Calculated properties

AlN, H_i-Ge_Al complex, charge state 0
functional: r2SCAN
N Bader charge (mean of 3 atoms, 1.9 Å from defect centre): -2.15 e
Al Bader charge (mean of 2 atoms, 2.2 Å from defect centre): 2.42 e
Al Bader charge (mean of 2 atoms, 2.7 Å from defect centre): 2.41 e
N Bader charge (mean of 2 atoms, 2.8 Å from defect centre): -2.39 e
N QTAIM charge (single atom, 2.9 Å from the defect centre, lower-valued of 2 site types there): -2.39 e
N QTAIM charge (single atom, 2.9 Å from the defect centre, higher-valued of 2 site types there): -2.18 e

bare Ru(0001), N atom (in C6H18N3Si; bonded to 2 C and Si) of reacted SiH(NMe2)3 (split into C6H18N3Si (on Ru) and H (on Ru)), coverage 0.99 per nm²
functional: r2SCAN on r2SCAN+rVV10 geometries
remark: other products may be lower
initial-state Bader charge of N (no core hole): -1.54 e

α-cristobalite SiO2 (101) with silanol number αOH = 4.9 nm⁻² (single silanols), N atom (in C16H42N4Zr; bonded to H, 2 C and Zr) of reacted Zr(NEt2)4 (turned into C16H42N4Zr (with H2 from the slab, on O)), areal coverage of 0.61 per square nanometer
functional: r2SCAN on r2SCAN+rVV10 geometries
remark: other products may be lower
initial-state Bader charge of N (no core hole): -1.19 e
N Bader charge (core-hole state, incl. hole charge): -1.21 e
Bader electrons gained by the adsorbate upon core-hole creation (overestimates the charge transfer): 0.07

β-Si3N4, V_Si-P_Si complex, charge -3, atom: N with 2 Si at 1.61 to 1.62 Å, 1.9 Å from the defect
functional: r2SCAN
ground-state partial charge on nitrogen from Bader analysis: -2.22 e
change in N Bader charge relative to the perfect crystal: 0.09 e

adsorbate-free (111) surface of CoSi2 with Si/Co/Si as its top three atomic layers, N atom (bonded to 2 H and N, and to Si of the surface) of intact adsorbed N2H4, areal coverage of 0.91 per square nanometer
functional: r2SCAN on r2SCAN+rVV10 geometries
initial-state Bader charge of N (no core hole): -1.06 e
N Bader charge (core-hole state, incl. hole charge): -1.13 e
Bader electrons gained by the adsorbate upon core-hole creation (overestimates the charge transfer): 0.40

aminated (001) surface of monoclinic HfO2 with 3.8 bridging NH2 and 3.8 bridging OH groups per nm², surface N atom (bonded to 3 H and Hf; donating 2 H bonds to O; 0.9 Å above the adsorbate-free surface's top heavy atom) beside reacted acetic acid (split into C2H3O2 (on Hf) and H (on N)), areal coverage of 0.95 per square nanometer
functional: r2SCAN on r2SCAN+rVV10 geometries
remark: the surface is metastable, as it has a lower form; other products may be lower
initial-state Bader charge of N (no core hole): -1.31 e
N Bader charge (core-hole state, incl. hole charge): -1.35 e

wurtzite GaN [P63mc], B on Ga's site next to a vacancy of Ga, charge -3, atom: N with 1 B at 1.50 Å and 2 Ga at 1.90 Å, 1.5 Å from the defect
functional: r2SCAN
ground-state partial charge on nitrogen from Bader analysis: -1.80 e
change in N Bader charge relative to the perfect crystal: -0.19 e

clean Rh(111) surface, N atom (in C6H18N3Si; bonded to 2 C and Si) of reacted SiH(NMe2)3 (split into C6H18N3Si (on Rh) and H (on Rh)), areal coverage of 1.01 per square nanometer
functional: r2SCAN on r2SCAN+rVV10 geometries
remark: other products may be lower
initial-state Bader charge of N (no core hole): -1.54 e

a-HfO2/a-SiO2 capacitor with TiN(001) top and bottom electrodes and an extra 1.7 O atoms per nm², N atom (bonded to 6 Ti at 2.11 to 2.16 Å; 4.2 Å into the electrode from the electrode's outer plane against the amorphous HfO2) in a stack
functional: r2SCAN
remark: one small model of the interface
ground-state atoms-in-molecules (AIM) charge on N: -1.84 e

clean TiN(100) surface, surface N atom (bonded to 5 Ti, and to B of the adsorbate; 0.2 Å above the adsorbate-free surface's top heavy atom) beside intact adsorbed BCl3, areal coverage of 0.86 per square nanometer
functional: r2SCAN on r2SCAN+rVV10 geometries
initial-state Bader charge of N (no core hole): -2.04 e
N Bader charge (core-hole state, incl. hole charge): -1.64 e

Mo(110) with one threefold-site O atom per two top-layer Mo atoms (2×1 periodicity), N atom (in C8H24N4Ta; bonded to 2 C and Ta, and to Mo of the surface) of reacted Ta(NMe2)5 (split into C8H24N4Ta (on Mo and O) and C2H6N (on Mo)), areal coverage of 0.89 per square nanometer
functional: r2SCAN on r2SCAN+rVV10 geometries
remark: other products may be lower
initial-state Bader charge of N (no core hole): -1.24 e
N Bader charge (core-hole state, incl. hole charge): -1.19 e
Bader electrons gained by the adsorbate upon core-hole creation (overestimates the charge transfer): 0.54